Calculated properties

With r²SCAN+U shifted to the HSE06 gap, we obtain for CaMnSiO4(OH) (P212121) a direct absorption onset at α = 1 μm⁻¹ of 3.32 eV, a calculated excess of the optical onset over the energy gap of 0.41 eV, a direct absorption onset at α = 10 μm⁻¹ of 3.84 eV, an α at 589 nm (direct transitions only) of 0.00 per μm and a η_max of an ideal 0.5 μm thick solar cell (direct transitions only) of 1.9 %.
With r²SCAN+rVV10 shifted to the HSE06 gap, we obtain for Cd(NH₃)₂I₂ (C2/m) a direct absorption onset at α = 1 μm⁻¹ of 4.25 eV, a calculated excess of the optical onset over the energy gap of 0.38 eV, a direct absorption onset at α = 10 μm⁻¹ of 5.05 eV, an α at 589 nm (direct transitions only) of 0.00 per μm and a η_max of an ideal 0.5 μm thick solar cell (direct transitions only) of 0.0 %.
With r²SCAN+U shifted to the HSE06 gap, we obtain for Cs₂KNiF₆ (I4/mmm) a direct absorption onset at α = 1 μm⁻¹ of 3.08 eV, a calculated excess of the optical onset over the energy gap of 0.13 eV, a direct absorption onset at α = 10 μm⁻¹ of 4.61 eV, an α at 589 nm (direct transitions only) of 0.00 per μm and a η_max of an ideal 0.5 μm thick solar cell (direct transitions only) of 1.2 %.
With r²SCAN shifted to the HSE06 gap, we obtain for TiO(SO4) (C2/c) a direct absorption onset at α = 1 μm⁻¹ of 4.35 eV, a calculated excess of the optical onset over the energy gap of 0.04 eV, a direct absorption onset at α = 10 μm⁻¹ of 4.51 eV, an α at 589 nm (direct transitions only) of 0.00 per μm and a η_max of an ideal 0.5 μm thick solar cell (direct transitions only) of 0.0 %.
Calculations on YSbO3 (R3m) with r²SCAN shifted to the HSE06 gap yield a direct absorption onset at α = 1 μm⁻¹ of 4.90 eV, a calculated excess of the optical onset over the energy gap of 0.13 eV, a direct absorption onset at α = 10 μm⁻¹ of 4.98 eV, an α at 589 nm (direct transitions only) of 0.00 per μm and a η_max of an ideal 0.5 μm thick solar cell (direct transitions only) of 0.0 %.
With r²SCAN+U shifted to the HSE06 gap, we obtain for Cr₅O₁₂ (Pbcn) a direct absorption onset at α = 1 μm⁻¹ of 3.16 eV, a calculated excess of the optical onset over the energy gap of 0.05 eV, a direct absorption onset at α = 10 μm⁻¹ of 3.32 eV, an α at 589 nm (direct transitions only) of 0.00 per μm and a η_max of an ideal 0.5 μm thick solar cell (direct transitions only) of 3.1 %.
With r²SCAN+rVV10 shifted to the HSE06 gap, we obtain for potassium tetrachloropalladate (P4/mmm) a direct absorption onset at α = 1 μm⁻¹ of 4.58 eV, a calculated excess of the optical onset over the energy gap of 1.49 eV, a direct absorption onset at α = 10 μm⁻¹ of 4.71 eV, an α at 589 nm (direct transitions only) of 0.00 per μm and a η_max of an ideal 0.5 μm thick solar cell (direct transitions only) of 0.2 %.
Calculations on NaBiGe2Cl8 (P-1) with r²SCAN shifted to the HSE06 gap + SOC yield a direct absorption onset at α = 1 μm⁻¹ of 2.88 eV, a calculated excess of the optical onset over the energy gap of 0.26 eV, a direct absorption onset at α = 10 μm⁻¹ of 2.91 eV, an α at 589 nm (direct transitions only) of 0.00 per μm and a η_max of an ideal 0.5 μm thick solar cell (direct transitions only) of 5.4 %.